formula  system  functional  remark  result
Pd_6/TiN(111)-Ti (clean surface, Ti-terminated)  most stable configuration found, no reaction with the surface  RPBE  the same calculation in r2SCAN+rVV10 missed its lab check; a larger cell may hold a lower, longer shape; the program warned about an electronic state; the slab's magnetism may be an artefact  −E_form per atom of the adsorbed cluster, relative to isolated adatoms (positive = stable) 0.14 eV; detachment energy of one atom to an isolated adatom 0.32 eV
Ru_6 on single-layer MoS2  most stable configuration found, no reaction with the surface  DFT-PBEsol  the same calculation in r2SCAN+rVV10 missed its lab check; its magnetic state differs between methods  −E_form per atom of the adsorbed cluster, relative to isolated adatoms (positive = stable) 1.41 eV; detachment energy of one atom to an isolated adatom 1.82 eV; energy per atom relative to the bulk metal 2.60 eV; binding energy per atom relative to free atoms (positive = bound) 5.17 eV; fragmentation energy into adsorbed clusters of 3 and 3 atoms 1.72 eV
6-atom Au cluster supported on α-cristobalite SiO2(101) with a single-silanol density of 4.9 nm⁻²  most stable configuration found, no reaction with the surface  HSE06+D3(BJ)//r2SCAN+rVV10  the same calculation in r2SCAN+rVV10 missed its lab check  −E_form per atom of the adsorbed cluster, relative to isolated adatoms (positive = stable) 1.79 eV; binding energy per atom relative to free atoms (positive = bound) 2.13 eV; fragmentation energy into adsorbed clusters of 4 and 2 atoms 1.86 eV
a 6-atom Au cluster on Rh(111)  lowest form found, unreacted with the surface  r2SCAN+rVV10  this method missed its lab check; a larger cell may hold a lower, longer shape; the slab's magnetism may be an artefact  −E_form per atom of the adsorbed cluster, relative to isolated adatoms (positive = stable) 0.31 eV; detachment energy of one atom to an isolated adatom 0.54 eV; energy per atom relative to the bulk metal 0.04 eV; binding energy per atom relative to free atoms (positive = bound) 3.78 eV; fragmentation energy into adsorbed clusters of 4 and 2 atoms 0.84 eV; fragmentation energy into adsorbed clusters of 3 and 3 atoms 0.79 eV
cluster of 6 Cu atoms on graphene  most stable configuration found, no reaction with the surface  DFT-PBEsol  the same calculation in r2SCAN+rVV10 missed its lab check  −E_form per atom of the adsorbed cluster, relative to isolated adatoms (positive = stable) 1.75 eV; detachment energy of one atom to an isolated adatom 2.39 eV; energy per atom relative to the bulk metal 1.77 eV; binding energy per atom relative to free atoms (positive = bound) 2.30 eV; fragmentation energy into adsorbed clusters of 4 and 2 atoms 2.29 eV; fragmentation energy into adsorbed clusters of 3 and 3 atoms 2.53 eV
Ru_6 on single-layer WS2  most stable configuration found, no reaction with the surface  r2SCAN+rVV10  this method missed its lab check; its magnetic state differs between methods  −E_form per atom of the adsorbed cluster, relative to isolated adatoms (positive = stable) 1.48 eV; detachment energy of one atom to an isolated adatom 2.28 eV; energy per atom relative to the bulk metal 2.67 eV; binding energy per atom relative to free atoms (positive = bound) 4.00 eV; fragmentation energy into adsorbed clusters of 3 and 3 atoms 4.01 eV
W_6/1T-HfS2 (monolayer)  most stable configuration found, no reaction with the surface  rev-vdW-DF2  the same calculation in r2SCAN+rVV10 missed its lab check; rests on an intact structure that is metastable against reacting with the surface  −E_form per atom of the adsorbed cluster, relative to isolated adatoms (positive = stable) 0.93 eV; detachment energy of one atom to an isolated adatom 2.04 eV; energy per atom relative to the bulk metal 2.70 eV; binding energy per atom relative to free atoms (positive = bound) 6.03 eV; fragmentation energy into adsorbed clusters of 4 and 2 atoms 4.01 eV; fragmentation energy into adsorbed clusters of 3 and 3 atoms 4.02 eV
a 4-atom Ru cluster on monolayer 1T-SnS2  lowest form found, unreacted with the surface  r2SCAN+rVV10  this method missed its lab check; rests on an intact structure that is metastable against reacting with the surface; the flat form isn't level  −E_form per atom of the adsorbed cluster, relative to isolated adatoms (positive = stable) 0.30 eV; energy per atom relative to the bulk metal 1.57 eV; binding energy per atom relative to free atoms (positive = bound) 5.10 eV
a 2-atom Mn cluster on bare cubic TaN(100), distorted  lowest form found, unreacted with the surface  r2SCAN+rVV10  this method missed its lab check; rests on an intact structure that is metastable against reacting with the surface; the slab's magnetism may be an artefact; a soft, vacancy-free slab, unlike the real crystal  −E_form per atom of the adsorbed cluster, relative to isolated adatoms (positive = stable) 0.45 eV; detachment energy of one atom to an isolated adatom 0.91 eV; binding energy per atom relative to free atoms (positive = bound) 2.57 eV
W 4-mer on clean Si(100) reconstructed p(2×2) with buckled dimers  most stable configuration found, no reaction with the surface  r2SCAN+rVV10  this method missed its lab check; may include a change of the surface itself; an atom lies within the surface; a much lower form may have been missed; rests on an intact structure that is metastable against reacting with the surface; the flat form isn't level  −E_form per atom of the adsorbed cluster, relative to isolated adatoms (positive = stable) 0.71 eV; detachment energy of one atom to an isolated adatom 1.53 eV
cluster of 2 In atoms on the bare MgO(100) surface  most stable configuration found, no reaction with the surface  rev-vdW-DF2  the same calculation in r2SCAN+rVV10 missed its lab check  −E_form per atom of the adsorbed cluster, relative to isolated adatoms (positive = stable) 0.59 eV; detachment energy of one atom to an isolated adatom 1.18 eV; binding energy per atom relative to free atoms (positive = bound) 1.30 eV
cluster of 5 Cu atoms on the bare TiC(100) surface  most stable configuration found, no reaction with the surface  DFT-PBEsol  the same calculation in r2SCAN+rVV10 missed its lab check  −E_form per atom of the adsorbed cluster, relative to isolated adatoms (positive = stable) 0.74 eV; detachment energy of one atom to an isolated adatom 0.69 eV; energy per atom relative to the bulk metal 0.71 eV; binding energy per atom relative to free atoms (positive = bound) 3.37 eV; fragmentation energy into adsorbed clusters of 3 and 2 atoms 1.14 eV
a 3-atom Mo cluster on bare NiSi(010), in the setting Pnma, whose b is the shortest axis  lowest form found, including any reaction with the surface  RPBE  the same calculation in r2SCAN+rVV10 missed its lab check; may include a change of the surface itself; it reacts with the surface, and a lower structure may well be missing; the thin slab distorts; the surface is metastable, as it has a lower form  −E_form per atom of the adsorbed cluster, relative to isolated adatoms (positive = stable) 0.44 eV; energy per atom relative to the bulk metal 0.24 eV; binding energy per atom relative to free atoms (positive = bound) 5.41 eV
3-atom Mo cluster on chlorinated monoclinic HfO2(-111), with 2.3 terminal Cl and 6.9 bridging Cl per nm²  putative ground state, reactive adsorption included  DFT-PBEsol  the same calculation in r2SCAN+rVV10 missed its lab check; it reacts with the surface, and a lower structure may well be missing; the program warned about an electronic state  −E_form per atom of the adsorbed cluster, relative to isolated adatoms (positive = stable) 1.37 eV; energy per atom relative to the bulk metal 2.90 eV; binding energy per atom relative to free atoms (positive = bound) 4.22 eV
Au_2 on tetragonal W2N (β-Mo2N type), clean (001) surface  most stable configuration found, no reaction with the surface  r2SCAN+rVV10  this method missed its lab check; the slab's magnetism may be an artefact; the surface is metastable, as it has a lower form  −E_form per atom of the adsorbed cluster, relative to isolated adatoms (positive = stable) -0.52 eV; detachment energy of one atom to an isolated adatom -1.04 eV; energy per atom relative to the bulk metal 0.11 eV; binding energy per atom relative to free atoms (positive = bound) 3.70 eV
Mg_3 on single-layer WSe2  most stable configuration found, no reaction with the surface  rev-vdW-DF2  the same calculation in r2SCAN+rVV10 missed its lab check  −E_form per atom of the adsorbed cluster, relative to isolated adatoms (positive = stable) 0.23 eV; detachment energy of one atom to an isolated adatom 0.46 eV; energy per atom relative to the bulk metal 0.88 eV; binding energy per atom relative to free atoms (positive = bound) 0.49 eV